InGaZnO4 (P2/m), Sn on Ga's site next to interstitial O, Ga and Zn ordered in rows, charge 0, spin 1/2, about C1 symmetry by DD-PBE0 on HSE06 geometries (remark: this charge is never the stable one) -> net spin on all the Ga atoms 0.00 electrons, net spin on all the In atoms 0.00 electrons, net spin on all the O atoms 1.02 electrons, net spin on all the Sn atoms 0.00 electrons, net spin on all the Zn atoms -0.01 electrons